Computed values

Compound & Symmetry & Method & E$_{f}$ [eV/atom] \\
\hline
Na$_{3}$PS$_{4}$ & Pmn2$_{1}$, No. 31 & hybrid DFT (HSE06) & -0.95 \\